DFT results

HSE06 gives monoclinic OsFeO4 (space group No. 13) a theoretical electronic band gap of 1.2 eV.